Crystal  Space group  System  Method  Remark  Result
HfAuGa  P-62m  -  GGA-PBEsol  -  calculated band gap 0.00 eV
Pd8Ni3Pt  P1  -  GGA-PBEsol  -  density of states within about 0.4 eV of the Fermi level 1.598 states/eV per atom; spin polarisation near the Fermi level -42.36 %; largest spin moment on one atom 0.937 μB
Mn2SbBi  R-3m, #166  lattice fixed to that of Sc2SbBi  PBEsol+DMFT  -  calculated band gap 0.00 eV
Sc2V3Rh  R-3m, #166  -  GGA-PBEsol  -  energy of formation -0.19 eV/atom
NiO2  I41/amd  -  SevenNet-0 (machine-learned potential)  doubtful: it includes the strain energy of another functional's geometry  energy relative to the P-3m1 structure 214.6 meV/atom
Ta4V3  P6/mmm, #191  -  HSE  -  elastic constant C33 338.1 GPa; elastic constant C44 73.35 GPa; Poisson's ratio (Hill average) 0.376; longitudinal speed of sound in a polycrystal 4.721 km/s; transverse speed of sound in a polycrystal 2.105 km/s; elastic Debye temperature 280.1 K
In2Cu2Hf2Se5S  Pm, #6  -  r²SCAN  -  lattice constant a 8.735 Å; lattice constant b 3.807 Å; lattice constant c 9.251 Å; density 6.573 g/cm³; mean distance to the nearest neighbour 2.615 Å; β of the conventional cell 110.5 °
PbGe3S2Te2  R-3m, #166  -  r²SCAN  -  density 6.235 g/cm³; mean distance to the nearest neighbour 2.870 Å; lattice constant a 4.126 Å; lattice constant c 40.34 Å; mean distance from the Pb site to its 6 nearest neighbours 2.968 Å
BaAs2Nb2O9  I4/mmm, #139  -  MACE-MPA-0+D3(BJ) (machine-learned potential)  -  volume 13.3 Å³/atom
RuW3Ni2Cu2Al8  Fmmm, #69  -  r²SCAN  -  elastic Debye temperature 390.6 K
SrIrRhO6  P312, #149  -  HSE  doubtful: the run may have ended in a false, metastable or unconverged electronic or spin state  calculated band gap 0.00 eV
La4Zn4Al3In  Pm, #6  uniaxial [100] strain of -2.25%  r²SCAN  -  density of states within about 0.4 eV of the Fermi level 0.524 states/eV per atom; energy relative to the unstrained cell 3.245 meV/atom; uniaxial stress, positive in tension -1.975 GPa
MgPd2Ag  Fm-3m, #225  -  GGA-PBEsol  -  density of states within about 0.2 eV of the Fermi level 0.190 states/eV per atom; mean Fermi velocity 9.644 10⁵ m/s
C25H23NS  C2, #5  -  DD-r2SCANH  -  calculated band gap 3.72 eV
Rh6Pt  C2/m  +1.6% uniaxial strain along [010], other dimensions held  r²SCAN  -  mean distance to the nearest neighbour 2.677 Å; shortest distance from Rh to its first shell of neighbours 2.663 Å; longest distance from Rh to its first shell of neighbours 2.753 Å
Ga3PAsSb  P3m1, #156  P3m1 configuration, 8% heteroatomic pairs  HSE  doubtful: it includes the strain energy of another functional's geometry  energy relative to the P3m1 order with 33% unlike pairs -0.622 meV/atom
Sc6RuTe2  P-62m, #189  -  HSE  -  density of states within about 0.2 eV of the Fermi level 0.611 states/eV per atom
Na2InH5  P4/mmm, #123  -  HSE  -  energy of formation 0.09 eV/atom
Co4Ni3Ru  P2/m, #10  -  MACE-MPA-0 (machine-learned potential)  -  lowest optical phonon at the zone centre (negative if imaginary) 97.12 cm⁻¹
HfV2C2  C2/m, #12  Immm-ordered  r²SCAN  -  density of states within about 0.4 eV of the Fermi level 0.361 states/eV per atom
PtPd2NiGe4  Pm, #6  uniaxial [001] strain of +3%  HSE  -  calculated band gap 0.00 eV
Li3UO4  Cmmm, #65  -  SevenNet-l3i5 (machine-learned potential)  -  energy relative to the I4/mmm order 53.99 meV/atom
Pt7In3  C2/m, #12  -  SevenNet-0 (machine-learned potential)  -  volume 17.0 Å³/atom
LiCu3ZrTe4  P-43m, #215  -  HSE  -  onset of strong absorption (10 per μm) 2.871 eV; reflectance at 589 nm 24.88 %; refractive index at 589 nm 2.990; extinction coefficient at 589 nm 0.000; refractive index at 193 nm 2.102; extinction coefficient at 193 nm 1.669